Computed values

| crystal | space group | functional | result |
|---|---|---|---|
| LiCuScF₆ | P4₂nm | r2SCAN meta-GGA | electron DOS mass m_de 27 m₀; electron effective density of states (Nc) at 300 K 3.6e+21 cm⁻³; spacing of the two lowest conduction bands in the spin channel of the CBM 0.00 eV; valence band DOS mass 43 m₀; N_V (300 K) 7e+21 cm⁻³; energy separation to the next valence band of the same spin 0.00 eV |
| CoGa₂GeO₆ | C2/c | r2SCAN+U | electron DOS mass m_de 0.29 m₀; electron effective density of states (Nc) at 300 K 4e+18 cm⁻³; spacing of the two lowest conduction bands in the spin channel of the CBM 1.44 eV; hole effective mass m_h* 24 m₀; valence band DOS mass 13 m₀; N_V (300 K) 1.2e+21 cm⁻³ |
| Li₂YScS₄ | P2/m | r2SCAN meta-GGA | electron DOS mass m_de 0.87 m₀; electron effective density of states (Nc) at 300 K 2e+19 cm⁻³; energy separation to the next conduction band 0.08 eV; hole effective mass m_h* 0.96 m₀; valence band DOS mass 2.7 m₀; N_V (300 K) 1.1e+20 cm⁻³ |
| Sr₂MnTiO₆ | P4/mmm | r2SCAN+U | electron DOS mass m_de 1.3 m₀; electron effective density of states (Nc) at 300 K 3.6e+19 cm⁻³; spacing of the two lowest conduction bands in the spin channel of the CBM 0.96 eV; hole effective mass m_h* 1.8 m₀; valence band DOS mass 3.5 m₀; N_V (300 K) 1.7e+20 cm⁻³ |
| Nd₄Al₂O₉ | P2₁/c | r2SCAN meta-GGA | electron DOS mass m_de 0.53 m₀; electron effective density of states (Nc) at 300 K 9.7e+18 cm⁻³; energy separation to the next conduction band 0.72 eV; hole effective mass m_h* 6.5 m₀; valence band DOS mass 6.4 m₀; N_V (300 K) 4.1e+20 cm⁻³ |
| Mg3VI8 | R-3m | r2SCAN+U+rVV10 | electron DOS mass m_de 2.1 m₀; electron effective density of states (Nc) at 300 K 7.6e+19 cm⁻³; spacing of the two lowest conduction bands in the spin channel of the CBM 0.12 eV; hole effective mass m_h* 11 m₀; valence band DOS mass 9.3 m₀; N_V (300 K) 7.1e+20 cm⁻³ |
| CeYBr3 | C2/m | r2SCAN+rVV10 | electron DOS mass m_de 17 m₀; electron effective density of states (Nc) at 300 K 1.7e+21 cm⁻³; spacing of the two lowest conduction bands in the spin channel of the CBM 0.00 eV; hole effective mass m_h* 3.2 m₀; valence band DOS mass 5.6 m₀; N_V (300 K) 3.3e+20 cm⁻³ |
| TiTa₂O₆ | C2/m | r2SCAN+U | electron DOS mass m_de 3.4 m₀; electron effective density of states (Nc) at 300 K 1.6e+20 cm⁻³; spacing of the two lowest conduction bands in the spin channel of the CBM 0.01 eV; hole effective mass m_h* 1.1 m₀; valence band DOS mass 2.5 m₀; N_V (300 K) 9.6e+19 cm⁻³ |
| La3SbO4Cl4 | Pmm2 | r2SCAN meta-GGA | electron DOS mass m_de 1.5 m₀; electron effective density of states (Nc) at 300 K 4.8e+19 cm⁻³; energy separation to the next conduction band 0.33 eV; hole effective mass m_h* 2.5 m₀; valence band DOS mass 2.6 m₀; N_V (300 K) 1.1e+20 cm⁻³ |
| BiNiO(AsO4) | P-1 | r2SCAN+U | electron DOS mass m_de 1.8 m₀; electron effective density of states (Nc) at 300 K 6e+19 cm⁻³; spacing of the two lowest conduction bands in the spin channel of the CBM 0.15 eV; hole effective mass m_h* 4.2 m₀; valence band DOS mass 6.7 m₀; N_V (300 K) 4.4e+20 cm⁻³ |
| Ga₃ZrCl₇ | Cm | r2SCAN+rVV10 | electron DOS mass m_de 8.7 m₀; electron effective density of states (Nc) at 300 K 6.5e+20 cm⁻³; energy separation to the next conduction band 0.01 eV; hole effective mass m_h* 1.3 m₀; valence band DOS mass 2.7 m₀; N_V (300 K) 1.1e+20 cm⁻³ |
| LaGe3N5 | P212121 | r2SCAN meta-GGA | electron DOS mass m_de 0.31 m₀; electron effective density of states (Nc) at 300 K 4.3e+18 cm⁻³; energy separation to the next conduction band 0.72 eV; hole effective mass m_h* 1.9 m₀; valence band DOS mass 1.8 m₀; N_V (300 K) 6.2e+19 cm⁻³ |
| Np₂BrF₆ | C2/m | r2SCAN meta-GGA | electron DOS mass m_de 7.1 m₀; electron effective density of states (Nc) at 300 K 4.8e+20 cm⁻³; spacing of the two lowest conduction bands in the spin channel of the CBM 1.03 eV; energy separation to the opposite-spin conduction band minimum 2.08 eV; hole effective mass m_h* 23 m₀; valence band DOS mass 12 m₀ |
| Ca₄Mn₃O₃(BO₃)₃(CO₃) | P6₃ | r2SCAN+U | electron DOS mass m_de 5.1 m₀; electron effective density of states (Nc) at 300 K 2.9e+20 cm⁻³; spacing of the two lowest conduction bands in the spin channel of the CBM 0.00 eV; energy separation to the opposite-spin conduction band minimum 1.19 eV; hole effective mass m_h* 5.4 m₀; valence band DOS mass 3.9 m₀ |
| K₃NaZn₂Sn₂ | Pm | r2SCAN meta-GGA | electron DOS mass m_de 1.1 m₀; electron effective density of states (Nc) at 300 K 2.8e+19 cm⁻³; energy separation to the next conduction band 0.67 eV; hole effective mass m_h* 0.89 m₀; valence band DOS mass 1.2 m₀; N_V (300 K) 3.4e+19 cm⁻³ |
| Sr3Ir2O7 | P2/c | r2SCAN meta-GGA | electron DOS mass m_de 10 m₀; electron effective density of states (Nc) at 300 K 8.2e+20 cm⁻³; spacing of the two lowest conduction bands in the spin channel of the CBM 0.00 eV; hole effective mass m_h* 0.97 m₀; valence band DOS mass 4.4 m₀; N_V (300 K) 2.3e+20 cm⁻³ |
| C₄H₇N₇O₄ | P1̄ | r2SCAN+rVV10 | electron DOS mass m_de 8.0 m₀; electron effective density of states (Nc) at 300 K 5.7e+20 cm⁻³; energy separation to the next conduction band 0.01 eV; hole effective mass m_h* 8.5 m₀; valence band DOS mass 7.2 m₀; N_V (300 K) 4.8e+20 cm⁻³ |
| YNb₃Se₆ | P6₃/mcm | r2SCAN meta-GGA | electron DOS mass m_de 1.0 m₀; electron effective density of states (Nc) at 300 K 2.6e+19 cm⁻³; energy separation to the next conduction band 0.40 eV; hole effective mass m_h* 0.57 m₀; valence band DOS mass 0.56 m₀; N_V (300 K) 1.1e+19 cm⁻³ |
| TaNbO₄ | I4₁md | r2SCAN meta-GGA | electron DOS mass m_de 6.8 m₀; electron effective density of states (Nc) at 300 K 4.5e+20 cm⁻³; energy separation to the next conduction band 0.00 eV; hole effective mass m_h* 1.6 m₀; valence band DOS mass 5.4 m₀; N_V (300 K) 3.1e+20 cm⁻³ |
| Mn2ThO6 | C2/m | r2SCAN+U | electron DOS mass m_de 2.9 m₀; electron effective density of states (Nc) at 300 K 1.2e+20 cm⁻³; spacing of the two lowest conduction bands in the spin channel of the CBM 0.36 eV; hole effective mass m_h* 3.1 m₀; valence band DOS mass 8.0 m₀; N_V (300 K) 5.7e+20 cm⁻³ |
| Ba₂Sb₄SiS₁₀ | P4₂/mbc | r2SCAN+rVV10 | electron DOS mass m_de 0.47 m₀; electron effective density of states (Nc) at 300 K 8.2e+18 cm⁻³; energy separation to the next conduction band 0.17 eV; hole effective mass m_h* 1.0 m₀; valence band DOS mass 0.92 m₀; N_V (300 K) 2.2e+19 cm⁻³ |
| C₃H₄KN₃O₄ | C2/m | r2SCAN+rVV10 | electron DOS mass m_de 5.7 m₀; electron effective density of states (Nc) at 300 K 3.5e+20 cm⁻³; energy separation to the next conduction band 0.00 eV; hole effective mass m_h* 31 m₀; valence band DOS mass 18 m₀; N_V (300 K) 1.9e+21 cm⁻³ |
| C₁₈H₂₈N₂O₂ | P1̄ | r2SCAN+rVV10 | electron DOS mass m_de 3.7 m₀; electron effective density of states (Nc) at 300 K 1.8e+20 cm⁻³; energy separation to the next conduction band 0.74 eV; hole effective mass m_h* 9.7 m₀; valence band DOS mass 13 m₀; N_V (300 K) 1.2e+21 cm⁻³ |
| InNb₃O₉ | P2₁ | r2SCAN meta-GGA | electron DOS mass m_de 1.3 m₀; electron effective density of states (Nc) at 300 K 3.5e+19 cm⁻³; energy separation to the next conduction band 0.29 eV; hole effective mass m_h* 5.3 m₀; valence band DOS mass 10 m₀; N_V (300 K) 8.3e+20 cm⁻³ |